DFT results

We ran r2SCAN meta-GGA on MgTiIn2 (space group P4/mmm, #123) (remark: elastically unstable) and found that its calculated density is 6.04 g/cc.
We ran r2SCAN meta-GGA on Ba5Nb2O10 (space group Cmc21, #36) and found that its calculated density is 5.88 g/cc.
We ran r2SCAN meta-GGA on Ca4Al (space group Ibam) and found that its calculated density is 1.66 g/cc.
We ran r2SCAN meta-GGA on SrMnAs2 (space group P4/nmm, #129) and found that its calculated density is 5.24 g/cc.